Calculated properties

r2SCAN predicts that B6Mo3Ni20 in C2/m has a magnetic moment of 0.00 μB/atom.
r2SCAN predicts that Mg5PdRh2 in Immm has a magnetic moment of 0.00 μB/atom.
r2SCAN gives Mg4Nb2O9 in P-3c1 a magnetic moment of 0.00 μB/atom.
r2SCAN gives BNi in I41/amd a magnetic moment of 0.00 μB/atom.